Simulation summary

## Mo2C(101)/trigonal La2O3(01-11)
r2SCAN+rVV10 with HSE06 band edges results
remark: this method failed a lab check: a barrier's change between two metals on one substrate
n-type SBH: 1.63 eV
p-type SBH: 3.64 eV

## RbBr(100) on an AgCd2GaS4(100) substrate
r2SCAN+rVV10 results
ideal work of separation (W_sep): 0.388 J/m2
shortest nearest-neighbor distance across the interface: 3.04 Å
interface dipole Δ: -2.31 eV

## Si/Si0.25Ge0.71875Sn0.03125 heterojunction grown on Ge(110)
HSE06 with spin–orbit coupling results
CBM of the second layer relative to the first layer: 0.461 eV
VBM of the first layer relative to the second layer: -0.444 eV
calculated E_g(first layer): 0.845 eV
calculated E_g(second layer): 0.862 eV

## ZrS2(0001) on a cubic HfO2(111) substrate
r2SCAN+rVV10 results
ideal work of separation (W_sep): 0.448 J/m2
shortest nearest-neighbor distance across the interface: 3.26 Å
interface dipole Δ: -0.576 eV

## Pt(001) deposited on fluorite-structured ThO2(111)
r2SCAN+rVV10 results
remark: this method failed a lab check: a work of adhesion's change between two substrates
separation work: 1.49 J/m2
work of adhesion (capped at twice the metal surface energy): 1.49 J/m2
contact angle: 114 degrees

## Fm-3m AgCl(110) on Im-3 IrP3(110), fit 2
r2SCAN+rVV10 results
ideal work of separation (W_sep): 1.34 J/m2
shortest nearest-neighbor distance across the interface: 2.35 Å
interface dipole Δ: 1.21 eV

## CaWO4(112) on a hexagonal CdS(11-20) substrate
r2SCAN+rVV10 results
ideal work of separation (W_sep): 0.661 J/m2
shortest nearest-neighbor distance across the interface: 2.28 Å
interface dipole Δ: 0.0206 eV

## ZnSiN2(100)/AlGaN2(010) [wurtzite (10-10)] heterointerface
r2SCAN+rVV10 with HSE06 band edges results
VBM of the film relative to the substrate: 0.0943 eV
CBM of the film relative to the substrate: 0.585 eV

## TiW(111) [bcc (111)]/CdF2(111)
r2SCAN+rVV10 with HSE06 band edges results
remark: this method failed a lab check: a barrier's change between two metals on one substrate
n-type SBH: 0.437 eV
p-type SBH: 4.79 eV

## a-Y0.9Zr0.1O0.94N0.4 gate dielectric on 4H-SiC
r2SCAN with hybrid band edges results
remark: a learned potential made the glass; this method failed a lab check: barrier for electrons
conduction-band offset ΔE_c (insulator relative to the semiconductor): -0.0600 eV

## La3MnN5 (space group I4/mcm, No. 140)
DFT (r2SCAN) results
formation energy from the elements: -1.25 eV/atom

## ilmenite-type CaSnO3(0001)/SnO2(101) heterointerface
r2SCAN+rVV10 with HSE06 band edges results
VBM of the film relative to the substrate: 0.995 eV
CBM of the film relative to the substrate: 2.95 eV

## Zr2W3Al (space group Amm2, No. 38)
DFT (r2SCAN) results
formation energy from the elements: -0.20 eV/atom

## Cu3Sn(001)/AlP(100), coincidence cell 2
r2SCAN+rVV10 with HSE06 band edges results
remark: this method failed a lab check: a barrier's change between two metals on one substrate
n-type SBH: 0.597 eV
p-type SBH: 1.67 eV

## Si0.125Ge0.875/In0.25Ga0.75P0.5Sb0.5 on In0.25Ga0.75As(110)
HSE06 with spin–orbit coupling results
VBM of the first layer relative to the second layer: 0.218 eV
calculated E_g(first layer): 0.392 eV
calculated E_g(second layer): 1.08 eV

## CuAlSe2(101) on a CuInS2(101) substrate
r2SCAN+rVV10 results
ideal work of separation (W_sep): 1.38 J/m2
shortest nearest-neighbor distance across the interface: 2.25 Å
interface dipole Δ: -0.191 eV